{"formula": "LuScN2", "sg": "R-3m", "xc": "r²SCAN + SOC", "SOC-induced valence-band spin splitting [meV]": 0.00, "spin-splitting parameter α of the valence band [eV Å]": 0.00, "spin-splitting energy ΔE (CB) [meV]": 0.00, "SOC-induced spin-splitting parameter α (conduction band) [eV Å]": 0.00}
{"formula": "Sr2SiSe2S2", "sg": "P21/m", "xc": "r²SCAN+rVV10", "electron occupation of the 3p subshell per silicon atom": 2.3, "electron occupation of the 4p subshell per selenium atom": 5.0, "band center ε_4p − E_VBM of occupied Se states [eV]": -1.79, "electron occupation of the 3p subshell per sulfur atom": 5.0, "band center ε_3p − E_VBM of occupied S states [eV]": -2.42}